First-principles data

We ran r2SCAN on an O atom (bonded to 3 In; 3.22 Å from the defect) at interstitial H (charge -1; as H on metal; nearest metals In at 1.8 Å, Zn at 2.0 Å, In at 2.2 Å, In at 2.7 Å and Zn at 2.8 Å) in amorphous-phase InGaZnO₄ (remark: such values missed their lab check; a learned potential made the glass; usually not the lowest form at this charge) and found that its ¹⁷O C_Q is 5.64 MHz and its quadrupolar asymmetry is 0.60.
We ran HSE06 on r2SCAN geometries on an O atom (bonded to 2 Ga and 1 Zn; 2.91 Å from the defect) at an O vacancy holding one H (charge -1; as H on metal; the missing O was bonded to 2 Ga and 1 Zn; nearest metals Ga at 1.9 Å, Zn at 1.9 Å, Ga at 2.4 Å, Zn at 3.2 Å and Ga at 3.3 Å) in amorphous gallium-zinc oxide (1:1 Ga:Zn) (remark: such values missed their lab check; a learned potential made the glass; metals trap two of the electrons, and in HSE06 such forms are almost never as stable as charge +1) and found that its ¹⁷O C_Q is 6.04 MHz.